Q: What does GGA-PBEsol give for a neutral Zn-site vacancy (V_Zn) in Hf-Ag-Zn compound HfAgZn (I4mm) (27-atom supercell, elemental reference states)?
A: The formation energy is 1.7 eV.

Q: What does DFT-LDA give for Ni5SiSeS (Cmcm)?
A: The density of states within about 0.4 eV of the Fermi level is 0.557 states/eV per atom.

Q: What does HSE06 hybrid DFT give for a (110) slab of Ta-Rh-Pd compound Ta5Rh4Pd (P4/mmm) (8.0 Å slab)?
A: The work function is 4.4 eV.

Task: estimate the vdW-DF3-opt2 result for a neutral Mg-site vacancy (V_Mg) in Mg8SiGe3 (Pm-3m) (24-atom supercell, elemental reference states) (remark: doubtful).
Answer: formation energy 1.6 eV

Task: estimate the r2SCAN+D3(BJ)-ATM result for neutral Ga on the In site (Ga_In) (site 5 of 5) in In5Ga3Te2Se6 (P3m1) (48-atom supercell, elemental reference states) (remark: doubtful: it includes the strain energy of another functional's geometry).
Answer: formation energy 0.0 eV

Q: What does GGA-PBEsol give for a neutral Zn-site vacancy (V_Zn) in rubidium terbium zinc telluride (RbTbZnTe3) (Cmcm) (calculated in a cell of 36 atoms) (remark: not the ground state)?
A: The mean outward shift of the defect site's first shell of neighbours is 0.084 Å and the largest shift of a host atom is 0.167 Å.

Task: estimate the GGA-PBEsol result for Mg2Pd2Ga3 (C2/m).
Answer: lowest optical phonon at the zone centre (negative if imaginary) 80.69 cm⁻¹

Task: estimate the r2SCAN meta-GGA result for titanium vanadium indium carbide (TiVInC) (P6_3mc).
Answer: lattice constant a 3.073 Å, lattice constant c 13.80 Å, density 6.642 g/cm³, mean distance to the nearest neighbour 2.278 Å and shortest distance between two atoms 2.045 Å

Task: estimate the GGA-PBEsol result for a Ge substitutional on As (Ge_As) in barium tantalum ruthenium arsenide (BaTaRuAs2) (I-4m2) (1 of 10 replaced).
Answer: density of states within about 0.4 eV of the Fermi level 0.522 states/eV per atom

Task: estimate the r2SCAN meta-GGA result for Sn3SiGe4C8 (Fmm2).
Answer: volume 13 Å³/atom

Task: estimate the r2SCAN meta-GGA result for the (100) surface of Rb2CaCl2I2 (I4/mmm) (5.3 Å film).
Answer: theoretical band gap 4.7 eV

Q: What does WC give for a (11-20) slab of TiSiC2 (P3m1) (4.9 Å slab)?
A: The electron affinity is 3.6 eV.

Task: estimate the r2SCAN meta-GGA result for VZn2Ga (P4/mmm).
Answer: density of states within about 0.4 eV of the Fermi level 0.326 states/eV per atom

Task: estimate the GGA-PBEsol result for a slab model of the (110) surface of Co-Pt-Al compound Co2PtAl3 (around 8 Å in thickness, indices relative to the ordered structure's axes, outermost Al exchanged for Si).
Answer: work function 5.1 eV

Task: estimate the MACE-MPA-0 (machine-learned potential) result for the (111) surface of CoCu2 (Fm-3m) (9.4 Å film).
Answer: surface energy 0.9 J/m2

Task: estimate the r2SCAN+SOC result for a (010) slab of plutonium cobalt carbide (PuCoC2) (Amm2) (4.5 Å slab) (remark: doubtful).
Answer: magnetic moment 1.2 μB/atom

Task: estimate the HSE12s+SOC result for a (110) slab of Nb-W compound NbW3 (Fm-3m) (9.0 Å slab).
Answer: theoretical band gap 0.0 eV

Task: estimate the HISS result for Cd2HgS2Se (Cmc2_1).
Answer: theoretical band gap 1.8 eV

Q: What does HSE06 hybrid DFT give for a Ti substitutional on W (Ti_W) (next to 6 V and 2 W) in V-W compound V3W5 (Im-3m) (1 of 20 replaced)?
A: The substitution energy is 0.5 eV.

Q: What does PBEsol+SOC give for a neutral Mg vacancy (site 2 of 4) in MgZnSe2 (Cm) (32-atom cell) (remark: doubtful: the moment doesn't fit the electron count, so bands are partly filled on this k-mesh)?
A: The net spin moment of the cell is 1.772 μB, the largest spin moment on one atom is 0.265 μB and the largest orbital moment on one atom, in size is 0.017 μB.

Q: What does HSE03 give for the (110) surface of Co2Pt2NiAl (P4mm) (3.8 Å film) (remark: doubtful)?
A: The spin polarisation near the Fermi level is -12.21 %.

Q: What does GGA-PBEsol give for Li2BeSi (Imm2)?
A: The volume is 12 Å³/atom.

Q: What does PBEsol+DMFT give for pyrite-type palladium diselenide?
A: The largest lasting moment of a d shell in the paramagnet is 0.094 μB and the largest instantaneous moment of a d shell is 0.893 μB.

Task: estimate the r2SCAN meta-GGA result for a (0001) slab of Mn-Ni compound Mn3Ni (P6_3/mmc) (3.9 Å slab).
Answer: work function 5.1 eV